DFT results

Formula & Space group & Theory & Remark & Result & observed \\
\hline
monoclinic C16H12FeN8 & No. 15 & r2SCAN+rVV10 shifted to the HSE06 gap & - & real part of the refractive index at 589 nm with the electric field 47° off the a axis 1.73; RI at 589 nm (along b) 1.95; principal refractive index at 589 nm (axis inclined 40° to c) 2.11 & - \\
orthorhombic InNi2Y2 & No. 65 & r2SCAN & - & reflectance at 450 nm 49 %; reflectance at 550 nm 52 %; reflectance at 633 nm 56 %; reflectance at 650 nm 57 % & - \\
monoclinic AgBaS5 & No. 15 & r2SCAN+rVV10 & - & DOS at E_F 0.15 per eV per atom & - \\
orthorhombic ordered W0.25Mo0.75B & No. 38 & r2SCAN & - & product of resistivity and electron mean free path along the least favourable axis 9.39 ×10⁻¹⁶ Ω m² & - \\
monoclinic PmO2H & No. 11 & r2SCAN & - & n-type DOS effective mass 0.49 m_0; effective density of states for electrons at T = 300 K 8.5e+18 cm⁻³; energy separation to the next conduction band 0.50 eV; effective hole mass 2.1 m_0; valence-band density-of-states effective mass 2.3 m_0; effective density of states in the valence band at 300 K 8.6e+19 cm⁻³ & - \\
monoclinic WTi5C6 & No. 12 & r2SCAN & metallic, and in good metals electrons carry most of the heat & K/G 1.33; longitudinal acoustic velocity 9.19 km/s; transverse speed of sound 5.63 km/s; average sound velocity 6.22 km/s; Debye temperature θ_D 856 K; glass limit of κ_lat 2.4 W/m·K & - \\
hexagonal NbMgB4 & No. 191 & r2SCAN & - & product of resistivity and electron mean free path along the least favourable axis 14.1 ×10⁻¹⁶ Ω m² & - \\
trigonal Cu2Co2Ca3As4 & No. 164 & r2SCAN & - & ħω_p 2.04 eV; root-mean-square Fermi velocity 2.98 ×10⁵ m/s; interconnect figure of merit ρλ 39.7 ×10⁻¹⁶ Ω m²; plasma frequency along the direction where it is lowest 0.30 eV; largest intraband plasma frequency 2.49 eV; figure of merit ρλ along the optimal transport axis 26.8 ×10⁻¹⁶ Ω m² & - \\
hexagonal Sn3GaSc5 & No. 193 & r2SCAN & - & d_NN(Sc–Ga) 2.73 Å; d_NN(Sc–Sn) 2.96 Å; distance between nearest scandium atoms 3.05 Å & - \\
cubic ZnRhYLa & No. 216 & r2SCAN & - & average Bader volume of La 22.1 Å³; average Bader volume of Y 16.7 Å³; average Bader volume of Rh 29.7 Å³; average Bader volume of Zn 22.9 Å³ & - \\
monoclinic MnNaRb2O4 & No. 11 & r2SCAN+U & - & K/G 2.23; longitudinal acoustic velocity 3.86 km/s; transverse speed of sound 2.05 km/s; average sound velocity 2.29 km/s; Debye temperature θ_D 263 K; glass limit of κ_lat 0.66 W/m·K & - \\
Mn(IO3)2 & P21 & r2SCAN & - & E_hull 75 meV per atom; cohesion energy 3.26 eV atom⁻¹; crystallographic density D_x 4.84 g/cm^3; energy of formation including the spin-orbit interaction -0.718 eV atom⁻¹ & Mn(IO3)2 (hexagonal): density 4.9 g/cm³ (298 K); Mn(IO3)2 (phase not stated): formation enthalpy -160 kcal/mol (298 K) \\
orthorhombic LaSi3 & No. 63 & r2SCAN & - & imaginary part of the interband dielectric function at 3 eV 12; imaginary part of the interband dielectric function at 5 eV 10 & - \\
monoclinic ZnRb4H6 & No. 8 & r2SCAN & - & number of electrons in occupied 4p states per Rb atom 6.0; Rb 4p-band center vs. VBM (occupied states) -10.76 eV; number of electrons in occupied 3d states per Zn atom 10; Zn 3d-band center vs. VBM (occupied states) -5.61 eV; number of electrons in occupied 1s states per H atom 1.6; H 1s-band center vs. VBM (occupied states) -1.33 eV & - \\
tetragonal Pd4La2As3Te & No. 115 & r2SCAN & - & cell volume per atom 20.8 Å³ per atom & - \\
Ca2Rh3P3 & Immm & r2SCAN & - & number of electrons in occupied 4d states per Rh atom 8.4; occupied Rh 4d band center relative to the Fermi level -2.90 eV; number of electrons in occupied 3p states per P atom 3.8; occupied P 3p band center relative to the Fermi level -4.40 eV & - \\
hexagonal Rh3Sc & No. 194 & r2SCAN & - & DOS at E_F 0.61 per eV per atom & - \\
Ba2AgN & R3m & r2SCAN+rVV10 & - & ∂E_g/∂p 10.9 meV/GPa; computed volume deformation potential of the band gap a_V -0.37 eV; computed hydrostatic deformation potential of the lowest direct gap (dE/d ln V) 1.63 eV; bulk modulus B 34.3 GPa & - \\
Cr2RuRh & Cm & r2SCAN & - & cell volume per atom 13.5 Å³ per atom & - \\
rhombohedral SrNiS2O8 & No. 148 & r2SCAN+U & - & n-type DOS effective mass 31 m_0; effective density of states for electrons at T = 300 K 4.2e+21 cm⁻³; energy separation to the next conduction band of the same spin 0.00 eV; energy separation to the opposite-spin conduction band minimum 1.87 eV; effective hole mass 3.3 m_0; valence-band density-of-states effective mass 7.1 m_0 & - \\
monoclinic CaZnAsO4F & No. 15 & r2SCAN & - & E_hull 11 meV per atom; cohesion energy 4.63 eV atom⁻¹; crystallographic density D_x 4.44 g/cm^3 & - \\
rhombohedral SiO2 & No. 148 & r2SCAN & - & elastic stiffness constant C11 60.4 GPa; elastic stiffness constant C12 28.2 GPa; elastic stiffness constant C13 -10.8 GPa; elastic stiffness constant C33 15.0 GPa; elastic stiffness constant C44 11.8 GPa; elastic stiffness constant C14 -2.6 GPa & - \\
rhombohedral Rb3PO3S & No. 161 & r2SCAN & - & average Bader volume of Rb 27.7 Å³; average Bader volume of P 4.5 Å³; average Bader volume of O 18.6 Å³; average Bader volume of S 38.2 Å³ & - \\
Sc3Ni8Pt & R3m & r2SCAN & - & Sc-3d N(E_F) per eV per Sc atom 0.40; Ni-3d N(E_F) per eV per Ni atom 0.68; Pt-5d N(E_F) per eV per Pt atom 0.30 & - \\
tetragonal CuPd5As & No. 123 & r2SCAN & - & modulus of rigidity 53.9 GPa; modulus of elasticity 146 GPa; Poisson's ratio 0.35; crystallographic density D_x 10.5 g/cm^3; bulk modulus B 166 GPa; A^U 0.32 & - \\
rhombohedral Ac3LaRb4S8 & No. 166 & r2SCAN+rVV10 & - & average Bader volume of Rb 29.0 Å³; average Bader volume of La 22.0 Å³; average Bader volume of Ac 25.2 Å³; average Bader volume of S 37.2 Å³ & - \\
Li2VO2(PO4) & Pna21 & r2SCAN & - & r2SCAN band gap without spin-orbit coupling 3.55 eV & - \\
SrRhSn5 & P4/mmm & r2SCAN & - & EFG tensor eigenvalue V_zz for Sr 2.39 ×10²¹ V/m²; η_Q(Sr) 0.00; unsigned quadrupole coupling constant (QCC) of Sr 17.6 MHz; highest zero-field quadrupole resonance frequency of the Sr nuclei 2.94 MHz; EFG tensor eigenvalue V_zz for Rh 1.54 ×10²¹ V/m²; η_Q(Rh) 0.00 & - \\
Nb2Si & I4/mcm & r2SCAN & - & distance between nearest silicon atoms 2.56 Å; d_NN(Nb–Si) 2.64 Å & - \\
tetragonal CaB2C2 & No. 127 & r2SCAN & - & average Bader volume of Ca 12.1 Å³; average Bader volume of B 3.5 Å³; average Bader volume of C 17.1 Å³ & - \\
Pd6Au3Al & P21/m & r2SCAN & - & average Bader volume of Pd 16.1 Å³; average Bader volume of Au 17.6 Å³; average Bader volume of Al 5.9 Å³ & - \\
triclinic C20H17N3O3 & No. 1 & r2SCAN+rVV10 & - & d_NN(H–N) 1.06 Å; d_NN(C–H) 1.08 Å; d_NN(O–N) 1.24 Å; d_NN(C–N) 1.34 Å; distance between nearest carbon atoms 1.39 Å & - \\